Compound & Space group & Case & Method & γ_surf [J/m²] \\
\hline
SnRh2 (110) & Pnma & 5.0 Å thick film & r²SCAN & 1.67 \\